Computed values

ordered AgGa₀.₅Al₀.₅Se₂ (space group I-4) | HSE06 | theoretical minimum direct band gap 1.84 eV | volumetric mass density 5.23 g cm⁻³ | energy relative to competing phases 1 meV per atom
Ba₃S₄I₂ (space group C2/c) | HSE06 | theoretical minimum direct band gap 3.33 eV
BeHgTe₂ (space group I-42d) | HSE06 | theoretical minimum direct band gap 1.91 eV | theoretical SOC-corrected band gap 1.59 eV
In₂CdSiAs₄ (space group I-42m) | HSE06 | theoretical minimum direct band gap 0.90 eV